Calculated properties

At the r2SCAN+rVV10 level, the reaction Hf(MeCp)2Me(OMe) → C14H19HfO* + H* (by C-H scission; Hf(MeCp)2Me(OMe) = methoxo(methyl)bis(methylcyclopentadienyl)hafnium) at a full inhibitor layer of aniline (bound by aniline → C6H6N* + ½ H2; 1.9 per nm²) on bare ruthenium(0001) (1.57 nm² cell) shows a net Bader charge of the reacting Ru atom at the TS of 0.07 e, a net Bader charge of the reacting C atom at the TS of -0.26 e and a net Bader charge of the reacting H atom at the TS of 0.01 e.